Pt$_2$Li$_3$AgH$_4$ in C2
functional: DFT-LDA
remark: doubtful
mean atomic volume: 10 Å3/atom

TaNb in P4/nmm
functional: PET-OMat-S (machine-learned potential)
heat of formation: 0.0 eV per atom

LiLaAg2 in P4/mmm
functional: PET-OMAD-S (machine-learned potential)
remark: doubtful: the cell and its end members may not have kept one structure
energy relative to the composition-weighted average of LiAg and LaAg in their Pm$\bar{3}$m forms: 143.5 meV atom⁻¹

SnSi$_4$C$_5$ in P3m1, neutral silicon vacancy ($\mathrm{V_{Si}}$) (site 2 of 4), supercell size: 30 atoms, reference: pure elements
functional: GGA-PBE
E$_f$: 7.0 eV

Cu in Fm-3m, (110) surface, 8.7 Å film
functional: WC
remark: doubtful: it includes the strain energy of another functional's geometry
E$_{surf}$: 1.9 J/m2
expt.: Cu (Fm-3m): mean surface energy 1.67 J/m²

CdZnSeTe in R3m, (11$\bar{2}$0) face, film 4.4 angstroms in thickness
functional: GGA-PBE
E$_{surf}$: 0.2 J/m2

In4PAsSb2 in R3m, neutral In-on-Sb antisite (site 1 of 2), 32-atom cell
functional: GGA-PBEsol
mean radial shift ⟨Δr⟩ of the defect's first neighbours (negative if inward): -0.032 Å
largest displacement of a host atom: 0.092 Å

WC-type tungsten mononitride, (11$\bar{2}$0) face, film 7.1 angstroms in thickness
functional: GGA-PBEsol
average nearest-neighbor distance: 2.123 Å
slab thickness d between the centres of the outermost atoms: 5.551 Å
shortest nearest-neighbor distance: 2.083 Å

Mo$_4$TeS$_3$Se$_4$, ultrathin sheet
functional: GGA-PBEsol
electron band mass: 0.69 m₀

TiSi (titanium monosilicide) in Cmmm, substitutional scandium on the titanium site ($\mathrm{Sc_{Ti}}$), on 1 of 16 sublattice sites
functional: GGA-PBEsol
D(E) averaged from about 0.4 eV below to about 0.4 eV above E$_F$: 0.602 states/eV per atom

Co (cobalt) in Fm$\bar{3}$m, (111) face, film 10.0 angstroms in thickness
functional: GGA-PBE
D(E) averaged from about 0.2 eV below to about 0.2 eV above E$_F$: 1.146 states/eV per atom
spin polarization around the Fermi energy: -74.23 %
maximum spin magnetic moment on a single atom: 1.698 Bohr magnetons

NbWS3Se in P3m1, Cr substituting for Nb, 1 in 4
functional: PBE+D3(BJ)
D(E) averaged from about 0.4 eV below to about 0.4 eV above E$_F$: 0.297 states/eV per atom
spin polarization around the Fermi energy: -27.92 %
total spin moment m$_s$ of the cell: 2.128 Bohr magnetons
maximum spin magnetic moment on a single atom: 1.319 Bohr magnetons

HfZr2N3 in P-3m1, (10-10) surface, 5.6 Å film
functional: GGA-PBEsol
D(E) averaged from about 0.2 eV below to about 0.2 eV above E$_F$: 0.495 states/eV per atom

rock-salt InN in Fm-3m, (001) surface, 4.7 Å film
functional: GGA-PBE
remark: doubtful
work function: 4.3 eV

FeTeS in Pmn21, (100) surface, 3.6 Å film
functional: optB86b-vdW
remark: doubtful: it includes the strain energy of another functional's geometry
E$_{surf}$: 1.0 J/m2

Ge$_3$Si$_3$N$_8$ in Pm, neutral silicon vacancy ($\mathrm{V_{Si}}$) (site 1 of 3), supercell size: 28 atoms, reference: pure elements
functional: PET-OMat-S (machine-learned potential)
E$_f$: 11.2 eV